Simulation summary

Hg2SiGe2 in Cm, on the lattice of Sn2SiGe2 by PBEsol -> density of states within about 0.2 eV of the Fermi energy 0.398 states/eV per atom
CdClI in P21/m, +3.6% [001] uniaxial strain by r²SCAN+D3(BJ) -> volume per atom 32 Å3/atom
Sc3Au2Ga in P4/mmm by OFR2 -> density of states within about 0.2 eV of the Fermi energy 0.592 states/eV per atom
TiIrCoCu in F-43m by vdW-DF-cx -> E_form -0.3 eV/atom